Calculated properties

HSE06@PBE run on Sr2ZnMoO6 [I4/m] finished: calculated lowest direct band-gap energy E_dir = 4.320 eV
GGA-PBE run on ZnHgSeTe [Pmm2] (remark: doubtful: the gap is so narrow that the bands may be crossed or inverted) finished: calculated lowest direct band-gap energy E_dir = 0.056 eV